Relaxed structures from a DFT study of perovskite BaZrO3 with 2 Y for Zr and 1 O vacancy in 8 formula units; lowest arrangement found, stress-free

They can include metastable forms, forms that only their symmetry keeps from distorting, and reference structures, such as a clean host or a free molecule. Many lattices were held, and may come from another functional. Learned potentials proposed many of the starting structures, and made any amorphous part.

A crystal, started in the perovskite structure (Ba8Y2Zr6O23), loosely relaxed in PBEsol with the lattice free:
{"group": "Pm", "cell": {"a": 8.388, "b": 8.472, "c": 8.429, "beta": 90.15}, "sites": [["Ba", "2c", 0.5088, 0.2612, 0.0028], ["Ba", "2c", 0.5095, 0.2545, 0.4973], ["Ba", "2c", 0.9853, 0.2601, 0.5019], ["Ba", "2c", 0.9967, 0.2585, 0.9952], ["O", "1a", 0.0194, 0, 0.1708], ["O", "1a", 0.1887, 0, 0.4933], ["O", "1a", 0.4816, 0, 0.2549], ["O", "1a", 0.5035, 0, 0.6977], ["O", "1a", 0.6955, 0, 0.985], ["O", "1a", 0.792, 0, 0.5029], ["O", "1a", 0.9924, 0, 0.7993], ["O", "1b", 0.2308, 0.5, 0.0067], ["O", "1b", 0.2676, 0.5, 0.5043], ["O", "1b", 0.4985, 0.5, 0.2361], ["O", "1b", 0.5009, 0.5, 0.7678], ["O", "1b", 0.7316, 0.5, 0.5018], ["O", "1b", 0.7596, 0.5, 0.9999], ["O", "1b", 0.9994, 0.5, 0.7332], ["O", "1b", 0.9999, 0.5, 0.2731], ["O", "2c", 0.248, 0.2475, 0.2421], ["O", "2c", 0.2542, 0.2548, 0.7833], ["O", "2c", 0.7496, 0.253, 0.7456], ["O", "2c", 0.751, 0.2588, 0.2557], ["Y", "1a", 0.2453, 0, 0.7363], ["Y", "1a", 0.7534, 0, 0.2402], ["Zr", "1a", 0.2402, 0, 0.2692], ["Zr", "1a", 0.749, 0, 0.7479], ["Zr", "1b", 0.2484, 0.5, 0.25], ["Zr", "1b", 0.2515, 0.5, 0.7544], ["Zr", "1b", 0.7485, 0.5, 0.7496], ["Zr", "1b", 0.7506, 0.5, 0.2501]]}

A crystal, started in the perovskite structure (Ba8Y2Zr6O23), relaxed in PBEsol with the lattice free:
{"group": "Pmm2", "cell": {"a": 8.362, "b": 8.464, "c": 8.419}, "sites": [["Ba", "2g", 0, 0.2438, 0.4919], ["Ba", "2g", 0, 0.2485, 0.0087], ["Ba", "2h", 0.5, 0.237, 0.0093], ["Ba", "2h", 0.5, 0.2409, 0.4974], ["O", "1a", 0, 0, 0.2294], ["O", "1a", 0, 0, 0.771], ["O", "1b", 0, 0.5, 0.2871], ["O", "1b", 0, 0.5, 0.6906], ["O", "1c", 0.5, 0, 0.2642], ["O", "1c", 0.5, 0, 0.7266], ["O", "1d", 0.5, 0.5, 0.2054], ["O", "2e", 0.2273, 0, 0.5], ["O", "2e", 0.2692, 0, 0.0038], ["O", "2f", 0.2201, 0.5, 0.0074], ["O", "2f", 0.3078, 0.5, 0.493], ["O", "4i", 0.2458, 0.2484, 0.253], ["O", "4i", 0.2771, 0.2445, 0.7562], ["Y", "2f", 0.2394, 0.5, 0.7457], ["Zr", "2e", 0.2484, 0, 0.2518], ["Zr", "2e", 0.2531, 0, 0.7518], ["Zr", "2f", 0.2535, 0.5, 0.2522]]}

A crystal, started in the perovskite structure (Ba8Y2Zr6O23), relaxed in r2SCAN+rVV10 with the lattice free:
{"group": "Pmm2", "cell": {"a": 8.39, "b": 8.495, "c": 8.459}, "sites": [["Ba", "2g", 0, 0.244, 0.4944], ["Ba", "2g", 0, 0.2482, 0.0067], ["Ba", "2h", 0.5, 0.2388, 0.0094], ["Ba", "2h", 0.5, 0.2404, 0.4956], ["O", "1a", 0, 0, 0.2348], ["O", "1a", 0, 0, 0.7649], ["O", "1b", 0, 0.5, 0.2819], ["O", "1b", 0, 0.5, 0.7], ["O", "1c", 0.5, 0, 0.2591], ["O", "1c", 0.5, 0, 0.7339], ["O", "1d", 0.5, 0.5, 0.2131], ["O", "2e", 0.233, 0, 0.4995], ["O", "2e", 0.2624, 0, 0.0033], ["O", "2f", 0.2301, 0.5, 0.0072], ["O", "2f", 0.3033, 0.5, 0.4931], ["O", "4i", 0.2464, 0.2482, 0.2525], ["O", "4i", 0.2747, 0.2441, 0.7545], ["Y", "2f", 0.2411, 0.5, 0.7462], ["Zr", "2e", 0.2481, 0, 0.2512], ["Zr", "2e", 0.2532, 0, 0.7516], ["Zr", "2f", 0.2535, 0.5, 0.2524]]}

A crystal, started in the perovskite structure (Ba8Y2Zr6O23), relaxed in LDA with the lattice free:
{"group": "Pmm2", "cell": {"a": 8.29, "b": 8.403, "c": 8.349}, "sites": [["Ba", "2g", 0, 0.2438, 0.4921], ["Ba", "2g", 0, 0.2487, 0.0082], ["Ba", "2h", 0.5, 0.2376, 0.0092], ["Ba", "2h", 0.5, 0.2409, 0.4976], ["O", "1a", 0, 0, 0.2263], ["O", "1a", 0, 0, 0.7732], ["O", "1b", 0, 0.5, 0.2892], ["O", "1b", 0, 0.5, 0.6889], ["O", "1c", 0.5, 0, 0.2659], ["O", "1c", 0.5, 0, 0.7224], ["O", "1d", 0.5, 0.5, 0.2035], ["O", "2e", 0.2246, 0, 0.5001], ["O", "2e", 0.2718, 0, 0.0036], ["O", "2f", 0.2178, 0.5, 0.0075], ["O", "2f", 0.3096, 0.5, 0.4934], ["O", "4i", 0.2454, 0.2485, 0.2533], ["O", "4i", 0.278, 0.2447, 0.7569], ["Y", "2f", 0.2398, 0.5, 0.7459], ["Zr", "2e", 0.2484, 0, 0.2517], ["Zr", "2e", 0.253, 0, 0.7518], ["Zr", "2f", 0.2533, 0.5, 0.2525]]}
